When a C atom (in C4H8O; bonded to 3 H and C) of reacted butanal (inserted into a surface Si-O bond) on amorphous SiO2 with 4.1 OH per nm² (coverage 0.69 per nm²) is calculated with r²SCAN ΔSCF on r²SCAN+rVV10 geometries (remark: its lab check passed, but had no case like this; one small patch, and a learned potential made the glass; the surface is metastable, as it has a lower form; other products may be lower), the C 1s XPS binding energy referred to the vacuum level of the surface before adsorption and calibrated to a single measured peak is 290.26 eV.
When the unimolecular gas-phase decomposition of Al(NH2)2 to Al(NH2) + NH2 is calculated with CCSD(T)//ωB97X-D3(BJ) (remark: not checked against measurements), the bond strength (BDE, 0 K) is 2.62 eV.
When the Mg(Ta) defect in anosovite-type tantalum(V) nitride (8f Wyckoff site, 6 N neighbours, mean distance 2.09 Å) is calculated with r²SCAN with HSE06 band edges (remark: such peaks were too low in GaN), the emission peak energy for radiative electron capture in charge state +1 is 0.69 eV.
When wurtzite-type AlN substituted with zinc on 18.8% of the cation sites and compensating nitrogen vacancies on 6.25% of the nitrogen sites (σ = 0, single SQS configuration, Al39Zn9N45) is calculated with HSE06, the static dielectric tensor component ε11 = ε22 at constant strain (3 ∥ c) is 7.78 and the κ33 (static, fixed strain) is 9.43.
We ran optB88-vdW//r²SCAN+rVV10 on the reaction MoCl5 → MoCl4* + Cl* at a full inhibitor layer of pivalic acid (bound by tBuCOOH + OH* → C5H9O2* + H2O; 3.6 per nm²), less one molecule per cell, on amorphous Al2O3 with 7.2 OH/nm² (supercell area of 1.11 nm²) (remark: not checked against measurements; a surface atom is drawn up, over an unknown barrier; in the adsorbed product the ligand only bridges to the surface; one patch of a glass that a learned potential made; other bonds change too; the slab has a lower form) and found that its ΔEr for forming the adsorbed products from the non-interacting reactants is -2.17 eV.
We ran rev-vdW-DF2 on the SiH3N(C(CH3)(NCH3))(CH3) adsorbate on the Ni-terminated δ-Ni2Si(100) slab (bulk lattice constants b < a < c) (remark: some starts fell apart, so it may be short-lived) and found that its maximum Si–H bond distance in the adsorbate is 1.79 Å.
We ran PBEsol on the asymmetric 52.2° grain boundary (5 -11 3)/(-5 -9 7) (Σ31) in CsCl-type IrAl (remark: not checked against measurements; may depend on the cell's size) and found that its grain boundary energy is 1.49 J/m².
We ran HISS on a near-interface O vacancy in a-Al2O3/β-Ga2O3(-201) (within a-Al2O3, 5.4 Å beyond interface 2, first shell of 3 Al) (remark: one site in one model; shallow levels aren't counted; a lower structure may be missing) and found that its stable charge with the Fermi level at the VBM of β-Ga2O3 is 2 e and its stable charge with the Fermi level at the CBM of β-Ga2O3 is 0.00 e.
We ran PBEsol ΔSCF on r²SCAN+rVV10 geometries on an N atom (in C7H14HfN3; bonded to 2 C and Hf; accepting an H bond from N) of the adsorbed product of the step N-Hf(C5H5)(NMe2)2* + N2H4 → N-Hf(C5H5)(NMe2)(NHNH2)* + HNMe2 (earlier: HfCp(NMe2)3 binds at N-H and loses NMe2 as HNMe2) on β-Si3N4(0001) with 6.0 NH2 and 6.0 NH per nm² (coverage 0.67 per nm²) (remark: not checked against measurements; the product may have lower forms) and found that its N 1s core-level shift relative to N bonded to 2 C and one Hf in gas-phase CpHf(NMe2)3 is -1.36 eV.
When the reaction NH2* + BuSH → SBu* + NH3 (BuSH = butanethiol) on monoclinic HfO2(001) after amination to coverages of 3.8 nm⁻² bridging NH2 and 3.8 nm⁻² bridging OH (supercell area of 1.06 nm²) is calculated with r²SCAN+rVV10 (remark: the slab has a lower form), the ZPE correction to the transition-state energy, relative to the separated reactants is -0.02 eV.
When a Ga atom (neighbours O at 1.84, 1.84 and 1.86 Å; H at 1.66 Å; nearest metal In at 3.01 Å; 1.66 Å from the defect) at an O vacancy holding one H (charge +1; as H on metal; the missing O was bonded to 1 In, 1 Ga and 1 Zn; nearest metals Ga at 1.8 Å, In at 2.1 Å, Zn at 2.5 Å, Ga at 2.8 Å and Zn at 3.4 Å) in amorphous In-Ga-Zn oxide (In:Ga:Zn = 1:2:1) is calculated with HSE06 on r²SCAN geometries (remark: such values missed their lab check; a learned potential made the glass), the ⁷¹Ga C_Q is 14.2 MHz and the quadrupole asymmetry parameter η is 0.57.
We ran r²SCAN+rVV10 on clean β-Mo2N(001) with an adsorbed F atom (coverage of 0.69 nm⁻²) (remark: the surface is metastable, as it has a lower form; a bond of the surface opens) and found that its adsorbate net charge from Bader analysis is -0.69 e, its Φ(with adsorbate) − Φ(without adsorbate) is 0.22 eV and its size of the Hirshfeld-partitioned spin moment on the adsorbed species is 0.00 Bohr magnetons.
We ran HSE06 (partly with r²SCAN force constants) + T-matrix and Boltzmann transport on interstitial Au in 3C-SiC in F-43m (charge +1, no free-carrier scattering, 1e20 defects/cm³) (remark: the same calculation in r2SCAN missed its lab check on dopants that give free carriers; the defect's scattering is probably a little low; from a small supercell, whose images affect the defect strongly) and found that its lattice contribution to thermal conductivity at 300 K including boundary scattering with Lb = 20 nm is 26.6 W m-1 K-1, its lattice contribution to thermal conductivity at 300 K including boundary scattering with Lb = 100 nm is 53.3 W m-1 K-1 and its lattice contribution to thermal conductivity at 300 K including boundary scattering with Lb = 1000 nm is 80.1 W m-1 K-1.
We ran LDA + Kubo-Greenwood on PBEsol geometries on randomly distributed substitutional Ge on Si sites in NiSi2 (nickel disilicide) in Fm-3m (c = 12.1/100 per lattice site, or 18% relative to Si sites only, static ions, directional average) (remark: not checked against measurements; the extrapolation to zero broadening is over 20% unsure) and found that its residual (zero-temperature) resistivity is 10.2 μΩ cm and its residual resistivity per unit defect concentration is 0.84 μΩ cm per % of sites.
We ran scalar-relativistic Hartree-Fock on a neutral P atom interacting with a neutral Cs atom in vacuum (lowest state identified, atoms colliding head-on, vs. initial relative kinetic energy) (remark: not checked against measurements) and found that its internuclear separation at closest approach for E = 1000 eV is 0.579 Å and its internuclear separation at closest approach for E = 3000 eV is 0.3871 Å.
When the initial uptake of (cyclopentadienyl)tris(dimethylamido)hafnium after the inhibitor acetylacetone (enol) (100 Pa; a full layer wherever it stays) on bare Cu(111) surface relative to amorphous HfO2 with 6.7 OH nm⁻² (at 10 Pa precursor) is calculated with transition-state theory on r²SCAN+rVV10 (no better than guessing on published processes) (remark: this method missed its lab check on sticking probabilities; first steps on ideal surfaces, not a film's selectivity; one patch of a glass that a learned potential made; the limits are for a further step that takes 1 s or no time; this approach missed its lab check on selectivity; uptake on Cu(111) is rough; uptake on HfO2 is rough), the lower limit of log10 of the uptake-rate ratio Cu(111)/HfO2 at 250 °C is 13.2, the lower limit of log10 of the uptake-rate ratio Cu(111)/HfO2 at 350 °C is 11.8, the maximum log10 ratio of uptake rates, Cu(111) over HfO2, at 250 °C (upper bound) is 14.8 and the maximum log10 ratio of uptake rates, Cu(111) over HfO2, at 350 °C (upper bound) is 13.2.
When Mo(CO)6 adsorbed on a full inhibitor layer of pyridine (bound by pyridine → C5H4N* + ½ H2; 4.7 per nm²) on bare W(110) slab (supercell area of 1.48 nm²) is calculated with transition-state theory on r²SCAN+rVV10 (remark: not checked against measurements; with estimated vibrations), the log10(k_des/s⁻¹) for molecular desorption at 150 °C is 12.5.
We ran binary-encounter-Bethe (BEB) theory on Hartree-Fock orbitals with an ωB97M-V threshold on gaseous SbCl4 (name: antimony tetrachloride) (remark: not checked against measurements) and found that its maximum total electron ionization cross section σ_max is 15.5 Å² and its electron impact energy at maximum σ_ion is 70 eV.
We ran CCSD(T)//ωB97X-D3(BJ) on the gas-phase dissociative electron attachment e⁻ + ZrH3Cl → ZrH2Cl + H⁻ (remark: not checked against measurements; a structure keeps a stray imaginary mode) and found that its thermochemical threshold at 0 K is 2.33 eV.
We ran r²SCAN-D4//ωB97X-D3(BJ) on the CoBr2⁺ + O + 2e⁻ channel in electron ionization of gaseous CoOBr2 (remark: not checked against measurements; a ground state's spin is unsure) and found that its thermochemical threshold at 0 K is 12.50 eV.
When Rh2P in Fm-3m (r2SCAN structure) is calculated with r2SCAN, the G/A (ballistic) across (001) is 0.800 ×10¹⁵ S/m², the G/A (ballistic) across (110) is 0.770 ×10¹⁵ S/m² and the G/A (ballistic) across (111) is 0.782 ×10¹⁵ S/m².
We ran r2SCAN on B at the coincidence interface of Rh(111) with N-terminated TiN(111) (one solute atom per 1.00 nm², matched at 16:13 surface cells, rotated by 13.9°, TiN strained by -0.4% and -0.4%) (remark: not checked against measurements; an idealized interface, with no sites tried inside the TiN; the host has moments that may be an artifact) and found that its ΔEFS of an interstitial solute, bulk Rh site to TiN fracture surface (negative if bound) is -1.59 eV.
We ran ωB97M-V//ωB97X-D3(BJ) on the gas-phase dissociation SOF4 → SF4 + O (remark: not checked against measurements) and found that its bond strength (BDE, 0 K) is 3.59 eV.
We ran rev-vdW-DF2 on Ta(CH3)3 adsorbed on the N-terminated (10-11) surface of ε-TaN and found that its smallest bond length between Ta of the adsorbate and N of the surface is 2.17 Å, its shortest adsorbate-surface Ta-Ta bond length is 2.73 Å, its smallest bond length between C of the adsorbate and Ta of the surface is 2.37 Å, its smallest bond length between H of the adsorbate and Ta of the surface is 2.15 Å, its maximum Ta–C bond distance in the adsorbate is 2.30 Å and its internal C-H bond length of the adsorbate is 1.15 Å.
When the (CH3)3CNH2 + O → CH3C(CH2)(CH3)NH2 + OH reaction with all species adsorbed on Ru(0001) is calculated with optB88-vdW//rev-vdW-DF2 (remark: the same calculation in rev-vdW-DF2 missed its lab check), the activation barrier with respect to the separately adsorbed reactants is 1.57 eV.
We ran optB86b-vdW on r²SCAN geometries on the Pt(Ti) defect in AlTiN2 in I41/amd (chemically ordered alloy) (remark: not checked against measurements) and found that its dissolution energy of Pt with elemental bulk Pt and Ti as reference states is 6.76 eV.
When the gas-phase ion-pair formation e⁻ + ZrCl3(NHtBu) → ZrCl2(NHtBu)⁺ (rearranged) + Cl⁻ + e⁻ is calculated with ωB97M-V//ωB97X-D3(BJ) (remark: not checked against measurements), the thermochemical threshold at 0 K is 8.02 eV.
When the aqueous cleavage of the Si-N bond of Si(OH)2-NH in the ring Si(OH)2NH(SiH2NH) (a cluster model of silicon nitride) by F⁻ (1 M etchant, 3 more waters treated explicitly, associative channel) is calculated with ωB97M-V/SMD//B3LYP-D4 (remark: this method missed its lab check; the change with temperature is unreliable; ωB97M-V's Si-N barriers are far below those from measured etch rates), the ΔG‡ at 80 °C (maximum rise in G from the reactants or any prior minimum) is 45.3 kJ/mol and the log10(k_Eyring/s⁻¹) per bond at 80 °C with 1 mol/L etchant is 6.2.
When gaseous In(OiPr)3 (name: triisopropoxoindium) is calculated with binary-encounter-Bethe (BEB) theory on Hartree-Fock orbitals with an ωB97M-V threshold (remark: not checked against measurements), the σ_ion (total, electron impact, 10 eV) is 0.241 Å², the σ_ion (total, electron impact, 12 eV) is 1.15 Å², the σ_ion (total, electron impact, 15 eV) is 3.38 Å², the σ_ion (total, electron impact, 20 eV) is 9.89 Å², the σ_ion (total, electron impact, 30 eV) is 20.1 Å² and the σ_ion (total, electron impact, 50 eV) is 29.5 Å².
When the Wulff shape of non-polar orthorhombic (Pbcn) Hf0.5Zr0.5O2 (bare, built from the faces (001), (010), (011), (100), (101), (110), (111)) is calculated with r²SCAN+rVV10 (remark: not checked against measurements), the area share of the (101) faces is 8 %.
When an In atom (bonded to 6 O; 2.68 Å from the defect) at interstitial H (charge +1; as a hydroxyl; nearest metals Ga at 2.4 Å, Ga at 2.6 Å, In at 2.7 Å, In at 2.8 Å and Ga at 2.9 Å) in amorphous phase of InGaZnO4 (270 K/ps quench) is calculated with HSE06 on r²SCAN geometries (remark: such values missed their lab check, which had only other elements; a learned potential made the glass), the ¹¹⁵In C_Q is 244 MHz.
We ran HSE06-D3//r²SCAN+rVV10 on EtOH adsorbed on bare GaN(10-10) (coverage 1.01 per nm², reacted: split into C2H5O (on Ga) and H (on N), 1 O-H bond opened) (remark: not checked against measurements; other products may be lower) and found that its energy of reactive adsorption from the gas phase, negative for exothermic adsorption is -2.56 eV.